MS-B86bl run on MgZn₂CdS₂Se₂ in Pm, No. 6 finished: mean atomic volume = 23.9 Å^3/atom